DFT results

crystal & system & theory & remark & result \\
\hline
F-covered Ti(0001) (3.4 F atoms per nm² on the terrace) & etch step *TiF + *F → TiF2(g) (the Ti is an adatom, and takes F from the terrace), 1.19 nm² slab cell & transition-state theory on rev-vdW-DF2//r²SCAN+rVV10 & not checked against measurements; its electronic state is in doubt; r2SCAN+rVV10's magnetism here may be an artefact; the products lie above the transition state & log10 of the rate constant of the barrier-crossing step at 25 °C, with k in s⁻¹ 3.9; log10 of the rate constant of the barrier-crossing step at 250 °C, with k in s⁻¹ 7.8; log10 of the rate constant of the barrier-crossing step at 600 °C, with k in s⁻¹ 9.9 \\
Ga$_{2}$O$_{3}$ (amorphous) & Ga atom (bonded to 4 O at 1.80 to 1.92 Å), defect-free, melt-quenched sample 5 & r²SCAN with semicore states & such values missed their lab check; a learned potential made the glass & ⁷¹Ga NMR quadrupolar coupling parameter C_Q 29.8 MHz \\
GaAs(110) surface without adsorbates & reaction WF6 → WF5* + F* (dissociative adsorption), in-plane supercell area 1.35 nm² & RPBE//r²SCAN+rVV10 & not checked against measurements & E$_{ads}$ before reaction (negative = bound) 0.60 eV; energy of the product relative to the separated reactants 0.61 eV \\
amorphous oxide of In and Ga in the atomic ratio 1:2 & O atom (bonded to 3 Ga; 3.08 Å from the defect) at an O vacancy (charge +2; the missing O was bonded to 1 In and 2 Ga; nearest metals In at 2.4 Å, Ga at 2.5 Å, Ga at 2.6 Å, Ga at 2.8 Å and Ga at 3.2 Å) & LAK on r²SCAN geometries & such values missed their lab check; a learned potential made the glass; includes a lasting rearrangement of the glass & ¹⁷O quadrupolar coupling constant C_Q 5.42 MHz \\
SnSSe (S-Sn-Se from the bottom) on SnS$_{2}$ bilayer sliding from AbC AcB to AbC BaC stacking & stacking listed bottom to top, anions in uppercase, layers strained to a common in-plane lattice constant & rev-vdW-DF2 & not checked against measurements & lattice const. 3.715 angstrom; change in the electrostatic potential offset (upper vacuum plateau minus lower) -53.9 mV; half the magnitude of the change in 2D out-of-plane polarization on switching 0.239 pC/m \\
La-doped HfO$_{2}$/SiO$_{2}$ gate stack on Si(001) & Si atom (bonded to 1 F at 1.60 Å, 1 O at 1.64 Å and 2 Si at 2.33 Å; bonded to the added F; 0.6 Å into the Si from the Si/SiO2 interface at the channel's upper face) at a Si dangling bond (backed by two Si and one O) with added F (charge 0; 0.1 Å into the amorphous SiO2 from the Si/SiO2 interface at the channel's upper face) in a stack & r²SCAN ΔSCF on HSE06 geometries & atoms' shifts narrowly missed their lab check; one small model of the interface; the frozen core made Si's shifts 12% too large in test molecules & silicon 2p core-electron binding energy relative to its average inside the Si with the defect absent 2.01 eV \\
a free-standing (100) film of 6 cation layers cut from polar orthorhombic (Pca21) Hf0.5Zr0.5O2 & polar axis c, Hf and Zr in alternate planes, with 2 NH3 taken up on each face per 26 Å² cell & PBEsol on r²SCAN+rVV10 geometries & not checked against measurements; sensitive to the arrangement of H & E$_{vac}$ at the face with positive polarisation charge referenced to E$_{vac}$ at the face with negative polarisation charge -0.29 eV \\
amorphous oxide of Ga and Zn in the atomic ratio 1:5 & O atom (neighbours Ga at 1.88 Å (which has 4 O), Zn at 1.94 Å (4 O), Zn at 2.00 Å (4 O), Zn at 2.01 Å (4 O)), defect-free, melt-quenched sample 7 & LAK ΔSCF on r²SCAN geometries & not checked against measurements; a learned potential made the glass & XPS chemical shift ΔE$_{b}$ of the O 1s level relative to its mean in the defect-free film 0.64 eV \\